Computed values

When Ca3SeC3 (space group P-6m2) (-2.25% uniaxial strain along [0001], other dimensions held) is calculated with B3LYP (remark: without LO-TO splitting), the highest optical phonon frequency at Γ is 1752 cm-1. When ScAsSe3 (space group P21/m) is calculated with HSE (remark: without LO-TO splitting), the highest optical phonon frequency at Γ is 291 cm-1. We ran SevenNet-0 (machine-learned potential) on Ag2SnGeCl6 (space group R3) (remark: without LO-TO splitting) and found that its highest optical phonon frequency at Γ is 284 cm-1. When CdSn4O5 (space group I-4m2) (on the lattice of CdZn4O5) is calculated with GGA-PBEsol (remark: without LO-TO splitting), the highest optical phonon frequency at Γ is 600 cm-1. We ran PET-MAD-S 1.6 (machine-learned potential) on CsRbAu2Br2F4 (space group Cm) (remark: without LO-TO splitting) and found that its highest optical phonon frequency at Γ is 581 cm-1. When Cu4SSeTe2 (space group P3m1) (+3% biaxial strain in the (10-10) plane) is calculated with GGA-PBEsol (remark: without LO-TO splitting), the highest optical phonon frequency at Γ is 287 cm-1. We ran GGA-PBEsol on RbKSb2S4 (space group C2) (remark: without LO-TO splitting) and found that its highest optical phonon frequency at Γ is 327 cm-1. When magnesium iodide (space group R-3m) is calculated with HSE06+D3 (remark: without LO-TO splitting), the highest optical phonon frequency at Γ is 267 cm-1.